{"formula": "vacant O site near the boundary between non-crystalline La2O3 and non-crystalline SiO2", "case": "layer: amorphous SiO2, distance from interface 2: 3.3 Å, bonded atoms: 2 Si", "xc": "hybrid DFT (HSE06)", "remark": "one site in one model; a metastable level; this method missed its lab check", "transition level above valence band of amorphous La2O3 (+1/0) [eV]": 0.63, "transition level below conduction band of amorphous La2O3 (+1/0) [eV]": 4.10, "transition level above valence band of amorphous SiO2 (+1/0) [eV]": 2.82, "transition level below conduction band of amorphous SiO2 (+1/0) [eV]": 4.65}
{"formula": "an O vacancy near the interface of amorphous La2O3 on amorphous HfO2", "case": "2.3 Å into the amorphous La2O3 from interface 1, at a site bonded to 4 La", "xc": "DFT (r2SCAN)", "remark": "one site in one model; a metastable level in HSE06; the glass itself may hold the carrier; a lower electronic state wasn't relaxed; includes a wider rearrangement of the stack; the same calculation in HSE06 missed its lab check", "transition level above valence band of amorphous La2O3 (+1/0) [eV]": 3.06}